Calculated properties

When the recoil ejection of Br from the surface of surface obtained by adding 2.8 Br atoms per nm² to bare Cu(110) (single recoil event of 3.941 eV, outermost Br knocked outward at 0° to the surface normal, 2 Br-Cu bonds to the substrate, 0.72 nm² supercell at 0 K) is calculated with r2SCAN molecular dynamics, the m(Br) within the atomic spheres at t = 17.18 fs is 0.00 μ_B, the m(Br) within the atomic spheres at t = 37.69 fs is 0.00 μ_B, the m(Br) within the atomic spheres at t = 62.6 fs is 0.00 μ_B, the m(Br) within the atomic spheres at t = 87.82 fs is 0.00 μ_B, the m(Br) within the atomic spheres at t = 123.06 fs is 0.35 μ_B and the m(Br) within the atomic spheres at t = 158.93 fs is 0.41 μ_B.

We ran r2SCAN molecular dynamics on the recoil ejection of Br from the surface of reconstructed bare monoclinic HfO$_2$(001) with O then replaced by 2 Br at 0.9 per nm² (single trajectory, topmost Br bonded to 1 surface Hf atom and given 6.005 eV of kinetic energy along the outward normal, 1.06 nm² supercell, T = 0 K) (remark: the fragment may still share charge with the slab where its flight was stopped) and found that its m(Br) within the atomic spheres at t = 14.9 fs is 0.00 μ_B, its m(Br) within the atomic spheres at t = 30.66 fs is 0.00 μ_B, its m(Br) within the atomic spheres at t = 45.26 fs is 0.00 μ_B, its m(Br) within the atomic spheres at t = 63.26 fs is 0.00 μ_B, its m(Br) within the atomic spheres at t = 84.26 fs is 0.00 μ_B and its m(Br) within the atomic spheres at t = 111.26 fs is 0.20 μ_B.